| Compound | Case | Method | 13th highest harmonic vibrational frequency of the guest with the sheet fixed [cm^-1] | Imag. freq. along the path (fixed sheet) [cm^-1] |
|---|---|---|---|---|
| one CH4 molecule on free-standing monolayer h-BN with a ten-atom hole (two fused rings) whose 8 rim atoms each carry one H | the relaxed defect's two sides differ, and one is called the upper, at the transition state for passing through | r²SCAN+rVV10 | 128 | 123 |